First-principles data

At the r2SCAN+rVV10 level, monoclinic BiNbO4 (C2/c) shows a net magnetization of 0.0 Bohr magnetons per atom.